Calculations on a C atom (in C9H24N3Zr; bonded to 2 H, N and C; one of 3 alike) of the adsorbed product of the step O-H* + Zr(NEtMe)4 → O-Zr(NEtMe)3* + HNEtMe on amorphous Ta₂O₅ with 4.7 OH groups/nm² (adsorbate coverage of 0.79 per nm²) with HSE06 ΔSCF on r2SCAN+rVV10 geometries (remark: its lab check passed, but had no case like this; one small patch, and a learned potential made the glass; the surface is metastable, as it has a lower form; the product may have lower forms) yield a core-level C 1s binding energy (from the vacuum level of the adsorbate-free surface, calibrated to one measured line) of 290.11 eV. Calculations on a Ga atom (bonded to 4 O; 3.90 Å from the defect) at interstitial H (charge +1; as a hydroxyl; nearest metals In at 2.6 Å, Zn at 2.7 Å, In at 2.7 Å, Ga at 2.7 Å and In at 3.0 Å) in amorphous oxide with a metal composition of In:Ga:Zn = 2:1:2 with DFT-r2SCAN (remark: such values missed their lab check; a learned potential made the glass) yield a quadrupole coupling C_Q of ⁷¹Ga of 14.6 MHz and a field-gradient asymmetry η of 0.60.